Simulation summary

MN12-L predicts that orthorhombic Ba₂Ta₅Nb₃O₁₂ (Fmmm) has an electronic DOS in a window of about ±0.4 eV centered on the Fermi energy of 0.204 states/eV per atom. GGA-PBEsol predicts that a neutral niobium-on-nickel antisite defect (NbNi) (site 3 of 3) in hexagonal NbNi₇ (P6̄m2) (24-site supercell) (remark: doubtful: the average over energy may be far from the value at the Fermi level itself, and can even change the other way) has an electronic DOS in a window of about ±0.4 eV centered on the Fermi energy of 1.083 states/eV per atom.